Computed values

Formula & Space group & Case & Functional & Remark & Computed band gap [eV] & expt. \\
\hline
RbBi$_2$Br$_7$ & P-1, triclinic & (110) surface plane, d$_{slab}$ = 12.7 Å & HISS & - & 3.48 & - \\
In$_{10}$N$_2$As$_3$PSb$_4$ & Pm, monoclinic & - & r2SCAN & - & 0.00 & - \\
In$_2$Te$_3$ & P1, triclinic & - & LDA & - & 0.00 & In2Te3 (F-43m): band gap = 1.0 eV (298 K) \\
Al2NP & Pmc21 & (110) surface, 15.1 Å film & HISS & - & 2.66 & - \\
Sb$_6$Se$_4$Te$_5$ & C2/m, monoclinic & sheet, number of layers: 2 & rVV10 & doubtful: the gap is so narrow that the bands may be crossed or inverted & 0.11 & - \\
AlB2 & P6/mmm & (10-11) surface, 18.3 Å film & HSE06 & - & 0.00 & - \\
Sr$_3$In$_3$SnGe$_2$H$_3$ & R3, rhombohedral & - & rSCAN & - & 0.76 & - \\
Ba$_2$Ga$_3$Si & P-6m2, hexagonal & (11-20) surface plane, d$_{slab}$ = 6.5 Å & BLYP & - & 0.00 & - \\
Cs$_2$PdH$_2$ & Pnnm, orthorhombic & (001) surface plane, d$_{slab}$ = 8.1 Å & HISS+SOC & - & 2.20 & - \\
MgScCu$_2$ & P6$_3$/mmc, hexagonal & (10-10) surface plane, d$_{slab}$ = 3.8 Å & HSE06 & - & 0.00 & - \\
Ca$_3$Zn$_2$As$_4$ & C2/m, monoclinic & (010) surface plane, d$_{slab}$ = 4.1 Å & HSE06 & - & 1.25 & - \\
Ti2TaW2Mo4 & C2/m & - & PBEsol & - & 0.00 & - \\
RuCoNi & I4mm, tetragonal & - & HSE06 & - & 0.00 & - \\
Sc$_3$Ga$_2$N$_5$ & Immm, orthorhombic & (001) surface plane, d$_{slab}$ = 7.7 Å & rMS-RPBEl & doubtful: the gap is so narrow that the bands may be crossed or inverted & 0.08 & - \\
HfZr$_2$S$_3$Se$_3$ & R3, rhombohedral & - & rev-vdW-DF2 & - & 0.60 & - \\
Au$_2$Ag$_3$ & Immm, orthorhombic & (001) surface plane, d$_{slab}$ = 21.5 Å & v2-sregTM & - & 0.00 & - \\
CdHg$_4$Se$_4$Te & I-4m2, tetragonal & - & r2SCAN & - & 0.00 & - \\
orthorhombic AgInSe$_2$ & - & - & HSE06 & - & 1.11 & AgInSe2 (chalcopyrite, I-42d): band gap = 1.24 eV (direct) \\
Zr$_2$O & P-3m1, trigonal & (11-20) surface plane, d$_{slab}$ = 6.5 Å & HSE06 & - & 0.00 & - \\
Ru$_4$NiAl$_4$Ge & Cm, monoclinic & - & HSE06 & - & 0.00 & - \\
Zr$_2$Se$_3$Te & Cm, monoclinic & sheet, number of layers: 2 & rVV10 & - & 0.00 & - \\
Cu$_5$Ge & C2/m, monoclinic & (100) surface plane, d$_{slab}$ = 7.6 Å & HSE12s & - & 0.00 & - \\
CdZn$_2$S$_3$ & Imm2, orthorhombic & (100) surface plane, d$_{slab}$ = 7.7 Å & PBEsol & - & 2.12 & - \\
Mn$_3$Sb & - & (111) film, approx. thickness 9 Å, Ni instead of the outermost Mn & r2SCAN & - & 0.00 & - \\
Mo$_3$Ru$_5$ & P-6m2, hexagonal & (11-20) surface plane, d$_{slab}$ = 5.5 Å & HSE06 & - & 0.00 & - \\
SrLaAgIn & - & (110) film, approx. thickness 8 Å, Zn instead of the outermost In & HISS+SOC & - & 0.00 & - \\
V$_4$MoPt$_5$ & P4/mmm, tetragonal & (110) surface plane, d$_{slab}$ = 7.6 Å & HSE06 & - & 0.00 & - \\
Nb$_5$Ga$_3$ & - & (101) film, approx. thickness 11 Å, Ta instead of the outermost Nb & HSE06 & - & 0.00 & - \\
Nb$_2$MoCo & Fm-3m, cubic & (110) surface plane, d$_{slab}$ = 8.8 Å & LDA & - & 0.00 & - \\
BaSrAu4 & P6/mmm & (11-20) surface, 9.5 Å film & PBEsol+D3(BJ) & - & 0.00 & - \\
Li$_2$MgTiO$_4$ & I-4m2, tetragonal & (100) surface plane, d$_{slab}$ = 8.1 Å & HSE06 & - & 4.92 & - \\
Au$_2$Al & Fmmm, orthorhombic & - & HSE06 & - & 0.00 & Au2Al (phase not stated): band gap = 0 eV (metallic, no gap) \\